Simulation summary

Task: estimate the r2SCAN result for Co₃NiGe₂ (space group Pm).
Answer: average distance between Ge and its 10 nearest neighbours 2.463 Å

Experiment gives SrO (Fm-3m) a smallest direct gap of 5.79 eV (NaCl structure, 2 K, at X).
Task: estimate the PBE result for rock-salt SrO (space group Fm-3m).
Answer: calculated smallest valence-to-conduction band gap at the same k-point 3.475 eV